Formula & Symmetry & Functional & Result \\
\hline
CaSn4 & Cmcm, no. 63 & r²SCAN & interband imaginary permittivity ε″ at 3 eV 10; interband imaginary permittivity ε″ at 5 eV 4.5 \\
InNbOCl4 & C2, no. 5 & r2SCAN+rVV10 & heat of formation -1.73 eV atom⁻¹ \\
Ac6MgGe2S14 & P3, no. 143 & r2SCAN+rVV10 & volume per atom 25.4 Å³/atom \\
Th2Ta6O19 & P6_3/mcm, no. 193 & r²SCAN & occupation n_2p per O atom 4.8; occupied O 2p band centre relative to the VBM -2.23 eV \\
Ir2Te3 & Pbcn, no. 60 & r²SCAN & heat of formation -0.26 eV atom⁻¹ \\
Lu2CI2 & P-3m1 & r2SCAN+rVV10 & heat of formation -1.17 eV atom⁻¹ \\
Li3WRh4 & I4/mmm, no. 139 & r²SCAN & NN Li–Rh separation 2.51 angstrom; NN W–Rh separation 2.57 angstrom \\
Sc5ZrPt6 & Immm, no. 71 & r²SCAN & real part of the relative permittivity at 633 nm -6.2; dielectric loss factor ε″ at 633 nm wavelength 7.9 \\